DFT results

Q: What does r2SCAN meta-GGA give for AlCr3Se8Zn2 (space group R-3m)?
A: The hole mass (in the ab plane) is 0.85 m_e and the hole mass (along c) is 1.5 m_e.